First-principles data

formula & symmetry & case & method & remark & surface energy γ [J m⁻²] \\
\hline
CsAgZrTe3 & P21/m & (10-1) surface & r2SCAN+rVV10 & - & 0.32 \\
AgCd2InS4(001) surface & Cm & - & r2SCAN meta-GGA & - & 0.41 \\
Ba2ZnWO6(111) surface & Fm-3m & - & r2SCAN+rVV10 & - & 1.20 \\
CaZn11(110) surface & I41/amd & - & r2SCAN meta-GGA & - & 1.07 \\
HfPt3(100) surface & Pmmn & - & r2SCAN meta-GGA & - & 1.95 \\
ScGe2(130) surface & Cmcm & - & DFT (PBEsol) & - & 1.24 \\
Mg3CdS4(110) surface & I-42m & - & r2SCAN+rVV10 & - & 0.73 \\
CuCrAs2S6(021) surface & C2 & - & r2SCAN+rVV10 & perhaps lowered by a distortion & 0.22 \\
Ag2ZnGeTeS3 & Cm & (010) surface & r2SCAN+rVV10 & - & 0.53 \\
Pb7MgTi12O32(001) surface & Cm & - & r2SCAN+rVV10 & - & 0.30 \\
BaHf(BO3)2(0001) surface & R-3c & - & r2SCAN meta-GGA & - & 0.73 \\
PtCuSn2 & P-3m1 & (11-20) surface & r2SCAN meta-GGA & - & 1.08 \\
Cu2Ga2TeSe3(101) surface & C2 & - & r2SCAN+rVV10 & - & 0.57 \\
Zr2BN(110) surface & P4/mmm & - & r2SCAN meta-GGA & - & 1.65 \\
Cs2WO4(210) surface & Pnma & - & r2SCAN+rVV10 & - & 0.36 \\
orthorhombic LaLuO3(210) surface & - & - & r2SCAN meta-GGA & - & 1.39 \\